wurtzite gallium nitride (space group P6_3mc), Fe_Ga–Be_Ga center, charge -1, spin 5/2, about C1 symmetry, nucleus: Ga with 4 N at 1.93 to 1.96 Å, 3.22 Å from the atom with the most spin | PBEsol on HSE06 geometries | quadrupole coupling eQVzz/h of ⁶⁹Ga: -2.76 MHz | net spin on the atom (in its Voronoi cell): 0.014 electrons
beta-gallium oxide (space group C2/m), F_O–Be_Ga center, charge +1, spin 1/2, on the Ga site with 4 O at a mean 1.84 Å and the O site with 3 Ga at a mean 1.91 Å, about C1 symmetry, nucleus: Ga with 4 O at 1.82 to 1.87 Å, 3.38 Å from the atom with the most spin | HSE06 | quadrupole coupling eQVzz/h of ⁶⁹Ga: 21.0 MHz | field-gradient asymmetry η: 0.85 | net spin on the atom (in its Voronoi cell): -0.002 electrons | net s spin on the atom (in its PAW sphere): -0.001 electrons | net p spin on the atom (in its PAW sphere): -0.002 electrons | net d spin on the atom (in its PAW sphere): 0.001 electrons